Computed values

When the (11-20) face of CoPtNiAl (R3m) (4.0 Å film) is calculated with DFT-r2SCAN, the electronic density of states near the Fermi level (within about 0.2 eV) is 0.599 states/eV per atom, the spin polarisation of the electronic states near the Fermi level is -30.74 % and the maximum local spin moment is 1.896 Bohr magnetons.
We ran DFT-r2SCAN on a Va_Pd (q = 0) center (site 4 of 4) in V2Pd9Bi (P4/mmm) (24-atom cell) and found that its average outward displacement of the defect's nearest neighbors is -0.032 Å and its maximum host-atom displacement Δr_max is 0.176 Å.
When a v_As (q = 0) center in Ga2PAs (P-4m2) (32-atom cell, from the pure elements) is calculated with DFT-PBEsol (remark: doubtful), the formation energy is 3.1 eV.
When wolframite-type scandium tantalate (P2/c) is calculated with DFT-PBEsol, the strong-absorption onset (α = 10 μm⁻¹) is 4.386 eV, the reflectance (589 nm) is 17.19 %, the RI at 589 nm is 2.416, the Im(ñ) at 589 nm is 0.000, the RI at 193 nm is 2.009 and the Im(ñ) at 193 nm is 1.653.
When the (010) face of V2CuGa (P2_1/m) (4.7 Å film) is calculated with HISS, the workfunction is 3.9 eV.
We ran DFT-r2SCAN on LaCoSb2 (P4/nmm) and found that its electronic density of states near the Fermi level (within about 0.4 eV) is 0.556 states/eV per atom, its spin polarisation of the electronic states near the Fermi level is -23.78 % and its maximum local spin moment is 1.323 Bohr magnetons.
We ran r2SCAN-L on P substituting for Te (site 1 of 3) in La2SbTe3 (P4/nmm) (8.33% P) and found that its electronic density of states near the Fermi level (within about 0.4 eV) is 0.267 states/eV per atom.
When the (11-20) surface of LaFe2Si (R3m) (5.9 Å film) is calculated with r2SCAN+SOC (remark: doubtful: it includes the strain energy of another functional's geometry), the specific surface energy is 1.5 J m-2.
We ran DFT-r2SCAN on a Ti_Cr center in MgCr3VS8 (R3m) (1 in 6) and found that its M_tot per cell is 16 Bohr magnetons and its maximum local spin moment is 2.970 Bohr magnetons.
We ran DFT-r2SCAN on CsCuCdSeS (C2/m) and found that its Debye temperature from elastic wave velocities is 137.1 K.
We ran HSE12 on the (11-20) face of Zr3NbC2N2 (R-3m) (8.1 Å film) and found that its computed band gap is 0.0 eV.
We ran DFT (LDA) on a W_Sb center (5-fold site) in stibnite antimony sulfide (1 in 16) (remark: doubtful: it includes the strain energy of another functional's geometry) and found that its ΔE_sub is 1.5 eV.
When CsMgH3 (R-3m) is calculated with vdW-DF-C09 (remark: doubtful: it includes the strain energy of another functional's geometry), the formation energy is -0.5 eV/atom.
When Ni2HfGe2 (I4/mmm) is calculated with DFT-r2SCAN, the cell parameter a is 3.813 Å and the cell parameter along the c axis is 9.933 Å.
We ran TASK on the (11-20) face of In2Al3P4Sb (R3m) (6.1 Å film) and found that its computed Eg^dir is 0.848 eV.
When Ga3BP4 (Pmm2) is calculated with DFT-r2SCAN, the polycrystalline transverse sound velocity is 4.200 km/s and the Debye temperature from elastic wave velocities is 529.1 K.
When Te substituting for I in AlICl6 (P21) (1 in 6) is calculated with DFT-r2SCAN, the M_tot per cell is 1 Bohr magnetons and the maximum local spin moment is 0.330 Bohr magnetons.
When the (100) face of CuBiSF2 (Cmcm) (5.8 Å film) is calculated with DFT-r2SCAN, the ionization potential (IP) is 6.1 eV.
When the (100) surface of RbK2OsO4 (I-4m2) (9.5 Å film) is calculated with DFT-PBEsol, the maximum local spin moment is 0.620 Bohr magnetons.
We ran DFT-PBEsol on the (110) surface of Nb8Ni (I4/mmm) (20.3 Å film) and found that its workfunction is 4.7 eV.
When the (010) face of Ba2Cu3O5 (Immm) (5.9 Å film) is calculated with BEEF-vdW (remark: doubtful: it includes the strain energy of another functional's geometry), the specific surface energy is 0.7 J m-2.
We ran TASK on an O_N center (site 1 of 3) in InGa6N7 (R3) (1 in 14) and found that its computed largest energy gap near the Fermi level is 1.960 eV and its computed ε(lowest unoccupied) − ε(highest occupied) is 0.000 eV.
When a S_W (q = 0) center (6-fold site) in a sheet of WSTe (36-atom cell) is calculated with HISS+SOC, the CBM depth below vacuum is 4.2 eV.
When the (11-20) face of PtAuAg2 (P-6m2) (4.2 Å film) is calculated with DFT-r2SCAN, the mean NN distance is 2.741 Å, the slab thickness between the outermost nuclei is 2.852 Å and the shortest nearest-neighbor distance is 2.477 Å.